r2SCAN+U with the RPA's correction run on Na2ZnNiO4 in P2/c, neutral sodium vacancy finished: Na vacancy formation energy with RPA correction = 3.81 eV